Q: What does r²SCAN molecular dynamics give for the N PKA in BN (boron nitride) (F-43m) (bonded to 4 B, 184-atom cell at 0 K, kicked about 3° off [111], 68° from pointing at a bonded neighbour, on a line that passes 0.2 Å from the B atom 4.7 Å ahead)?
A: The maximum kinetic energy of any atom other than the PKA at a recoil energy of 32.6 eV is 2.7 eV and the maximum kinetic energy of any atom other than the PKA at a recoil energy of 35.7 eV is 2.0 eV.

Task: estimate the PBEsol on r²SCAN geometries result for a Cr substitutional on W in WN (tungsten mononitride) (Pm-3m) (remark: not checked against measurements).
Answer: Cr impurity formation energy, referenced to bulk Cr and bulk W 0.54 eV

Task: estimate the DFT-PBEsol result for Mn(i) diffusion in cubic yttrium oxide (path: the lowest for long-range travel, charge +3) (remark: depends on the cell's size; a rival form or path lies close; the supercell may bias an open shell's anisotropy; not checked against measurements).
Answer: minimum ∂Em/∂ε_biax over orientations, (001) plane, tensile strain positive -118 meV/%, highest slope of migration energy vs. tensile biaxial strain in the (001) plane among hop orientations 161 meV/%, smallest signed change in migration barrier per unit tensile strain over all orientations, uniaxial stress along [110] -132 meV/% and highest change in migration barrier per unit tensile strain over all orientations, uniaxial stress along [110] 133 meV/%

Task: estimate the DD-PBE0 on HSE06 geometries result for an In-vacancy complex in diamond-cubic germanium (Fd-3m) (at the measured lattice, charge 0, spin 1/2, about C2h symmetry) (remark: probably depends on the cell's size; sensitive to the k-mesh).
Answer: net spin magnetization summed over all Ge sites 0.99 electrons and net spin magnetization summed over all In sites 0.01 electrons